First-principles data

Calculations on the (10-10) surface of trigonal AuNiBi2 in P-3m1 (11.3 Å thick film) with HSE06 yield a work function of 4.19 eV.

With HISS, we obtain for a nanosheet of monoclinic ZrSnTe4 in P2/m (N = 2 layers) a work function of 5.69 eV.

With PBEsol, we obtain for the (0 1 0) surface of monoclinic La3Pt4Ge2 in C2/m (8.6 Å thick film) a work function of 3.76 eV.

Calculations on the (11-20) surface of hexagonal Au2Sb in P63/mmc (6.2 Å thick film) with r2SCAN+SOC yield a work function of 4.71 eV.

With HSE06, we obtain for the (0 1 0) surface of monoclinic Pd2NiTe4 in C2/m (10.2 Å thick film) a work function of 4.77 eV.

With r2SCAN+SOC, we obtain for the (1 1 0) surface of monoclinic Ta4Nb2C5 in C2/m (4.5 Å thick film) a work function of 3.64 eV.

With r2SCAN+SOC, we obtain for the (1 0 0) surface of monoclinic Ta3W2Mo in P2/m (11.2 Å thick film) a work function of 3.88 eV.

With TASK, we obtain for a (110) film of SrZrPt2 (about 10 Å thick (on the ordered crystal's own axes)) a work function of 2.30 eV.